crystal & symmetry & system & functional & remark & magnetic moment per atom [μB/atom] \\
\hline
Cl3 Fe1 Rb1 & Pm-3m, cubic & - & PBEsol+SOC & - & 0.00 \\
Co5 Fe4 Pd4 & I4/m, tetragonal & - & PBEsol & - & 1.62 \\
BaFePtO6 & P-31c & on the lattice of BaRuPtO6 & PBEsol & - & 0.24 \\
Ba1 Cl6 Co2 & P-31m, trigonal & - & PBEsol & - & 0.67 \\
Co1 Os1 Zr2 & R-3m, rhombohedral & biaxial ε∥ = -3%, (110) plane & HISS & not the ground state & 0.00 \\
Co1 O6 P2 & P-31m, trigonal & keeping the CoAs₂O₆ lattice & HSE06 & - & 0.33 \\
Co1 Ru2 Y2 & Immm, orthorhombic & - & PBEsol & - & 0.21 \\
As2 Fe1 V1 & Pmc2₁, orthorhombic & up-down-up-down spin configuration & TM & - & 0.00 \\
Ba1 Co1 O8 Se2 & R-3, rhombohedral & 120° spin-spiral state & LDA+U & - & 0.00 \\
Au3 Mg1 Mn1 & P2₁/m, monoclinic & keeping the MnAu₃Al lattice & r2SCAN+rVV10 & - & 0.85 \\
Ce2S2Cl5 & Cmmm & - & PBEsol & - & 0.10 \\
Bi1 Cl1 Nd1 O4 Sb1 & I4/mmm, tetragonal & - & PBEsol & - & 0.37 \\
B2 NiMn & Pm-3m & +1% biaxial strain in the (001) plane & PBEsol & - & 2.15 \\
C1 Fe1 Y2 & Immm, orthorhombic & biaxial ε∥ = -1%, (001) plane & PBEsol & - & 0.18 \\
Co1 Ni5 & P2/m, monoclinic & biaxial ε∥ = +1%, (100) plane & SOGGA11 & - & 0.82 \\
Al2 Cr1 Mn1 Pt4 & P4/mmm, tetragonal & - & OFR2 & not the ground state & 0.98 \\